First-principles data

HSE06 predicts that the CaIrFeGe₂(1 0 0) surface [I4̄m2, No. 119] (8.1 Å slab) (remark: doubtful) has a work function of 4.00 eV.